Simulation summary

Bi5In2O12 (C2/m)
functional: r2SCAN
Ranganathan–Ostoja-Starzewski anisotropy index: 0.64

NiCoTe6 (R-3)
functional: r2SCAN
Ranganathan–Ostoja-Starzewski anisotropy index: 1.8

Ca2NiAu3Al4 (P-4m2)
functional: r2SCAN
Ranganathan–Ostoja-Starzewski anisotropy index: 0.20

CrVO4 (C2/m)
functional: r²SCAN+U
Ranganathan–Ostoja-Starzewski anisotropy index: 0.65

CaMn2Si2C (P4/mmm)
functional: r2SCAN
Ranganathan–Ostoja-Starzewski anisotropy index: 0.29

LaScZn2 (P4/mmm)
functional: r2SCAN
Ranganathan–Ostoja-Starzewski anisotropy index: 2.3

LaAu2Ge2 (P4/nmm)
functional: r2SCAN
Ranganathan–Ostoja-Starzewski anisotropy index: 0.61

Y5Ir4Pd (P4/mmm)
functional: r2SCAN
Ranganathan–Ostoja-Starzewski anisotropy index: 1.2

Sr2Pd7 (R-3m)
functional: r2SCAN
Ranganathan–Ostoja-Starzewski anisotropy index: 0.09

AgNiSe2 (R-3m)
functional: r2SCAN
Ranganathan–Ostoja-Starzewski anisotropy index: 0.95

Ti3MoCo2 (P4/mmm)
functional: r2SCAN
Ranganathan–Ostoja-Starzewski anisotropy index: 0.32

Ta4AuC3 (P63/mmc)
functional: r2SCAN
Ranganathan–Ostoja-Starzewski anisotropy index: 0.19

Zr2CoPdZn (P21/m)
functional: r2SCAN
Ranganathan–Ostoja-Starzewski anisotropy index: 1.8

MnCoPd6 (P4/mmm)
functional: r2SCAN
Ranganathan–Ostoja-Starzewski anisotropy index: 1.3

TaNb2V (P4/mmm)
functional: r2SCAN
Ranganathan–Ostoja-Starzewski anisotropy index: 0.41

Y5Rh4Ir (P4/mmm)
functional: r2SCAN
Ranganathan–Ostoja-Starzewski anisotropy index: 0.16

Sc6SiBi2 (P-62m)
functional: r2SCAN
Ranganathan–Ostoja-Starzewski anisotropy index: 0.11

V5W4Zn (P4/mmm)
functional: r2SCAN
Ranganathan–Ostoja-Starzewski anisotropy index: 0.29

Sc3Fe4P4 (Immm)
functional: r2SCAN
Ranganathan–Ostoja-Starzewski anisotropy index: 1.7

InIrO4 (I41md)
functional: r2SCAN
Ranganathan–Ostoja-Starzewski anisotropy index: 6.4